HSE06 predicts that rhombohedral RbBrF2 (No. 166) (-2.25% (0001) biaxial strain, out-of-plane dimension fixed) has a lowest optical phonon frequency at Γ (imaginary shown as negative) of 74.90 cm⁻¹.
optPBE-vdW predicts that orthorhombic Cd3Zn2Se2S2Te (No. 44) has a harmonic mean of the directional hole effective masses of 0.558 m₀ and an E_mix (ref. Cd3Zn2Se4Te and Cd3Zn2S4Te, both Imm2) of -0.945 meV/atom.